[RPBE//rev-vdW-DF2] Al-terminated γ-TiAl(110) surface with adsorbed Al(CH3CH(CH2)CH3)Br2 (remark: the same calculation in rev-vdW-DF2 missed its lab check on binding energies): adsorption free energy in the harmonic approximation at 200 °C and 10 Pa = 0.59 eV, adsorption free energy in the harmonic approximation at 300 °C and 10 Pa = 0.87 eV, adsorption free energy in the harmonic approximation at 400 °C and 10 Pa = 1.15 eV
[rev-vdW-DF2] Si-terminated TiSi(210) (lattice constants b < c < a) with adsorbed SiCl2I2 (remark: this method missed its lab check on binding energies; an adsorbate has partly split; some starts fell apart, so it may be short-lived): adsorption free energy in the harmonic approximation at 200 °C and 10 Pa = -0.77 eV, adsorption free energy in the harmonic approximation at 300 °C and 10 Pa = -0.51 eV, adsorption free energy in the harmonic approximation at 400 °C and 10 Pa = -0.25 eV
[RPBE//rev-vdW-DF2] NiCp(NO) adsorbed on Al/Ni-terminated NiAl(110) (remark: the same calculation in rev-vdW-DF2 missed its lab check on binding energies): adsorption free energy in the harmonic approximation at 200 °C and 10 Pa = 0.76 eV, adsorption free energy in the harmonic approximation at 300 °C and 10 Pa = 1.04 eV, adsorption free energy in the harmonic approximation at 400 °C and 10 Pa = 1.31 eV
[rev-vdW-DF2] MoF4 on the (321) surface of molybdenum (remark: this method missed its lab check on binding energies; some starts fell apart, so it may be short-lived): adsorption free energy in the harmonic approximation at 200 °C and 10 Pa = -3.73 eV, adsorption free energy in the harmonic approximation at 300 °C and 10 Pa = -3.43 eV, adsorption free energy in the harmonic approximation at 400 °C and 10 Pa = -3.12 eV
[RPBE//rev-vdW-DF2] adsorbed HCHO on Al/Sc-terminated Al3Sc(111) (remark: the same calculation in rev-vdW-DF2 missed its lab check on binding energies): adsorption free energy in the harmonic approximation at 200 °C and 10 Pa = -0.12 eV, adsorption free energy in the harmonic approximation at 300 °C and 10 Pa = 0.14 eV, adsorption free energy in the harmonic approximation at 400 °C and 10 Pa = 0.39 eV
[RPBE//rev-vdW-DF2] adsorbed HCHO on Hf/N-terminated HfN(100) (remark: the same calculation in rev-vdW-DF2 missed its lab check on binding energies; the program warned about an electronic state): adsorption free energy in the harmonic approximation at 200 °C and 10 Pa = -0.60 eV, adsorption free energy in the harmonic approximation at 300 °C and 10 Pa = -0.35 eV, adsorption free energy in the harmonic approximation at 400 °C and 10 Pa = -0.10 eV
[rev-vdW-DF2] CH3CH2CH2N(CH3)CH3 adsorbed on Ni/Si-terminated NiSi(111) (remark: this method missed its lab check on binding energies): adsorption free energy in the harmonic approximation at 200 °C and 10 Pa = -0.01 eV, adsorption free energy in the harmonic approximation at 300 °C and 10 Pa = 0.27 eV, adsorption free energy in the harmonic approximation at 400 °C and 10 Pa = 0.55 eV
[RPBE//rev-vdW-DF2] adsorbed RhCl(CO)2 on Al/Rh-terminated RhAl(110) (remark: the same calculation in rev-vdW-DF2 missed its lab check on binding energies; some starts fell apart, so it may be short-lived): adsorption free energy in the harmonic approximation at 200 °C and 10 Pa = -0.45 eV, adsorption free energy in the harmonic approximation at 300 °C and 10 Pa = -0.16 eV, adsorption free energy in the harmonic approximation at 400 °C and 10 Pa = 0.13 eV